DFT results

## tetragonal Cs2SnCl5I [I4mm, tetragonal]
N12 results
calculated band gap: 1.90 eV

## Ti2ZnPb [P4/mmm]
DFT (r2SCAN) results
ρ_calc: 8.629 g/cm3
mean nearest-neighbour distance: 2.902 angstrom
cell parameter a: 4.104 angstrom
unit-cell edge length c: 4.208 angstrom
average distance from the Pb site to its 12 nearest neighbors: 2.927 angstrom

## Hf3ZrN2 [Amm2]
DFT (r2SCAN) results
ρ_calc: 11.65 g/cm3
mean nearest-neighbour distance: 2.233 angstrom
cell parameter a: 3.262 angstrom
b: 7.531 angstrom
unit-cell edge length c: 7.597 angstrom
average distance from the Hf site to its 3 nearest neighbors: 2.234 angstrom

## AgPSe [Pnma]
PET-MAD-S 1.6 (machine-learned potential) results
mean atomic volume: 22.9 Å³/atom

## LaMo2Ga2C [P4/mmm]
hybrid DFT (HSE06) results
calculated band gap: 0.00 eV

## RbTaF6 [Fm-3m]
DFT (r2SCAN) results
ρ_calc: 3.005 g/cm3
mean nearest-neighbour distance: 2.020 angstrom
cell parameter a: 9.438 angstrom

## rhombohedral MgCd3Zn3S7 [R3m, rhombohedral]
DFT (PBEsol) results
bulk modulus B: 66 GPa

## Ti2W2CN3 [Pmm2]
HSE03 results
calculated band gap: 0.00 eV

## SrCuZnGa2 [I-4m2]
hybrid DFT (HSE06) results
E_f: -0.32 eV per atom

## Mo2Cr3Fe [R-3m], -1.5% uniaxial strain along [11-20]
hybrid DFT (HSE06) results
lowest zone-center optical phonon frequency (negative if imaginary): 89.36 cm⁻¹

## tetragonal TiRh2Zn [P4/mmm, tetragonal]
DFT (PBEsol) results
elastic stiffness constant C13: 146.4 GPa
elastic stiffness constant C33: 319.2 GPa
elastic stiffness constant C44: 88.02 GPa
ħω_p (directional average): 2.349 eV
bare in-plane plasma frequency ωp,ab: 2.769 eV
ρ0λ averaged over transport directions: 38.11 10⁻¹⁶ Ω m²

## triclinic Na2HPS4 [P1, triclinic]
PET-MAD-S 1.6 (machine-learned potential) results
lowest zone-center optical phonon frequency (negative if imaginary): 68.38 cm⁻¹

## orthorhombic K3Na2AgTe3 [Amm2, orthorhombic]
r²SCAN+D4 results
CBM effective mass: 0.20 m0

## tetragonal ScZr4TiSi4 [P4/m, tetragonal]
MS1 results
calculated band gap: 0.00 eV

## L10 InMg
TPSS results
E_f: -0.11 eV per atom

## trigonal ZrSnSe3Te [P3m1, trigonal], fixed ZrPtSe3Te cell
OFR2 results
electronic DOS in a window of about ±0.2 eV centered on the Fermi energy: 0.215 states/eV per atom

## hexagonal ScTe (scandium monotelluride) [P6_3/mmc, hexagonal], P = 4.5 GPa
DFT (r2SCAN) results
electronic DOS in a window of about ±0.2 eV centered on the Fermi energy: 0.535 states/eV per atom

## orthorhombic TiFeMo [Imma, orthorhombic]
DFT (r2SCAN) results
E_f: 0.10 eV per atom

## tetragonal AgCu2AuSn2 [I4mm, tetragonal], +1.8% shear deformation between [110] and [001]
DFT (r2SCAN) results
remark: without LO-TO splitting
top zone-centre optical mode: 176 cm⁻¹

## Sr2IrRuFe2Sn4 [C222], on the lattice of Sr2IrRuFe2Ge4
DFT-LDA results
electronic DOS in a window of about ±0.2 eV centered on the Fermi energy: 0.938 states/eV per atom
near-EF spin polarization: -49.17 %
maximum site-projected spin moment: 0.991 μ_B

## monoclinic MgAsSe2Br [C2/m, monoclinic], fixed MgSbSe2Br cell
M06-SX results
calculated minimum vertical band gap: 1.951 eV

## Cu2CdGeSeSTe2 [Cm]
optPBE-vdW results
mean atomic volume: 26.1 Å³/atom

## tetragonal NaCuC2 [P4/mmm, tetragonal]
SevenNet-l3i5 (machine-learned potential) results
lowest zone-center optical phonon frequency (negative if imaginary): 70.90 cm⁻¹

## B19 MoRh, under uniaxial strain of +2.4% in the [010] direction, other dimensions fixed
DFT (PBEsol) results
remark: without LO-TO splitting
top zone-centre optical mode: 215 cm⁻¹